Simulation summary

Calculations on bis(cyclopentadienyl)ruthenium adsorbed on a full inhibitor layer of acetic acid (bound by AcOH + NH2* → C2H3O2* + NH3; 4.3 per nm²), less one molecule per cell, on NH2/NH-terminated amorphous Si3N4 (4.3 NH2/nm², 4.3 NH/nm²) (1.16 nm² supercell) with transition-state theory on ωB97M-V//r2SCAN+rVV10 (remark: not checked against measurements; one patch of a glass that a learned potential made; the slab has a lower form; with estimated vibrations) yield an Arrhenius activation energy of molecular desorption at 250 °C of 0.87 eV, a base-10 logarithm of the rate constant for desorption of the intact molecule in s⁻¹ at 150 °C of 5.9, a base-10 logarithm of the rate constant for desorption of the intact molecule in s⁻¹ at 250 °C of 7.9 and a base-10 logarithm of the rate constant for desorption of the intact molecule in s⁻¹ at 350 °C of 9.2.

With HSE06, we obtain for polar orthorhombic (Pca21) ZrO2 with Co on 9.38% of the cation sites and compensating vacancies on 4.69% of the O sites (fully relaxed, one Zr29Co3O61 special quasirandom structure (SQS), single-domain, x_1 along the long axis and x_3 along P, with P referenced to fluorite) (remark: not checked against measurements) a d33 of -0.4 pm/V, a d31 of -1.4 pm/V, a d32 of -2.3 pm/V, a d15 of -1.7 pm/V, a d24 of 8.3 pm/V and a thin-film piezoelectric coefficient d33,f along c, substrate-clamped of -1.68 pm/V.

Calculations on the fourth transition state in the aqueous cleavage of the Si-N bond of Si(NH2)3-NHSiH3 (a cluster model of silicon nitride) by HF2⁻ with NH4⁺ (3 further explicit waters, etchant at 1 mol/L, its parts already together, associative path; at this point: Si-N breaks) with B3LYP-D4/C-PCM yield a distance between the central Si and the leaving N of 2.811 angstrom and a magnitude of the imaginary frequency ν‡ of 74 cm-1.

Calculations on Se_Si-O_i in diamond cubic Si in Fd-3m (charge +1, Cs symmetry, local vibrational mode: the 2nd highest of 2, mostly of atoms other than the defect's O) with r2SCAN yield a harmonic ¹⁶O → ¹⁸O isotope shift for the defect O atom of -3.0 cm-1.

With PBE0-D3(BJ)/SMD//B3LYP-D4, we obtain for the aqueous cleavage of the Si-O bond of SiF3-OSiH3 (a cluster model of SiO2) by H3PO4 with H3O⁺ (3 further explicit waters, etchant at 1 mol/L, its parts already together, associative path) (remark: this method missed its lab check; no saddle was found, so a constrained structure stands in for it) a Gibbs free energy change from the isolated reactants to transition state 3 (silicon–oxygen bond scission) at 25 °C of 47.3 kJ mol⁻¹.

Calculations on gaseous CrOF⁻ (quintet, anion of: fluorooxochromium) with r2SCAN-D4//ωB97X-D3(BJ) yield a triplet–quintet electronic energy gap, E(triplet) − E(quintet) of 0.54 eV.

With ωB97M-V/SMD//B3LYP-D4 with 12 explicit outer waters, we obtain for the aqueous-phase deprotonation step [GeF(OH)3(H2O)] → [GeF(OH)4]⁻ + H⁺ (remark: this method missed its lab check; the method's mean absolute error on like measurements is 1.6 log units) a dissociation constant (pKa, 25 °C) of 5.7 and a standard free energy of reaction (ΔG°_r, 25 °C) of 32.5 kJ mol⁻¹.

Calculations on NH adsorbed on bare Rh(111) (coverage 1.01 per nm², intact) with r2SCAN+rVV10 yield a shortest bond from adsorbate N to surface Rh of 1.96 angstrom and a maximum change in N–H bond length upon adsorption of -0.021 angstrom.

With r2SCAN+rVV10 with PBEsol's Born charges and ε∞, we obtain for rock-salt MgO with 1 Be for Mg in 16 formula units ((001) film at -2% biaxial strain, space group Cm, pseudocubic axes a ≤ b, single domain at 0 K and fixed strain) (remark: this method missed its lab check; r2SCAN+rVV10 misses the rise in permittivity seen in real (Be,Mg)O films) a ⟨εs⟩ of 9.99, a static dielectric constant εs normal to the film plane of 11.8, a zero-frequency relative permittivity along a of 9.06, a static dielectric constant along b of 9.06 and a static relative permittivity along the c axis of 11.8.

With r2SCAN, we obtain for Au2Ga2In in P63/mmc (remark: not checked against measurements) a ħ²ω_p² (Drude, E ∥ a) of 52.7 eV² and a ħ²ω_p² (Drude, E ∥ c) of 24.9 eV².

With LAK ΔSCF on r2SCAN geometries, we obtain for a metal with a share of the trapped electrons at an O vacancy holding one H (charge -1; with two electrons trapped on metals) in In2O3 in the amorphous phase (remark: not checked against measurements; a learned potential made the glass; most sites may ionize in a larger cell; some sites include a lasting rearrangement of the glass; most sites are probably less stable than at charge +1) a 1-sigma scatter of the In 3d core-electron binding energy shift (ΔCEBE) across 5 sites where the atom concerned is indium of 0.22 eV.

Calculations on gaseous BF3 (name: boron trifluoride) with CCSD(T)//ωB97X-D3(BJ) yield an ionisation energy (vertical) of 16.08 eV and an adiabatic IE of 15.62 eV.

With r2SCAN, we obtain for the F-decorated interface (8.2 F/nm²) between two Si-terminated fluorite CoSi2(111) crystals (stacking from bottom to top, close-packed rows parallel, leads aligned) (remark: this method missed its lab check; an idealized interface; a lower structure may exist) a work of separation W_sep at the weakest plane of 0.88 J m-2.

Calculations on an O atom (bonded to 2 In and 2 Ga; 2.34 Å from the defect) at an O vacancy holding one H (charge +1; as H on metal; the missing O was bonded to 1 In, 1 Ga and 2 Zn; nearest metals Ga at 1.7 Å, Zn at 2.1 Å, Zn at 2.3 Å, In at 2.8 Å and Ga at 3.5 Å) in amorphous 1:3:2 indium-gallium-zinc oxide with HSE06 on r2SCAN geometries (remark: such values missed their lab check; a learned potential made the glass) yield a ¹⁷O NMR quadrupolar coupling parameter C_Q of 1.35 MHz.

With LAK on r2SCAN geometries, we obtain for a Zn atom (bonded to 4 O; 3.68 Å from the defect) at an O vacancy holding two H (charge 0; as two H on metals; the missing O was bonded to 2 Ga and 1 Zn; nearest metals Ga at 1.9 Å, Zn at 2.1 Å, Ga at 2.5 Å, Ga at 3.1 Å and Zn at 3.4 Å) in amorphous InGaZnO4 (remark: such values missed their lab check; a learned potential made the glass) a ⁶⁷Zn C_Q of -29.6 MHz.

With r2SCAN, we obtain for an NbOI2-type monolayer of NbOBr2 (at -2% strain along the halogen-bridged axis with the other axis held, uniform polarization reversal at fixed lattice) (remark: not checked against measurements) a switching barrier of 27.48 meV per 8-atom cell.